PET-MAD-S 1.6 (machine-learned potential) run on Ru2B3 in P63/mmc, +1% biaxial strain in the (10-10) plane finished: strain energy Es = 3.611 meV/atom, average in-plane stress (tensile positive) = 6.188 GPa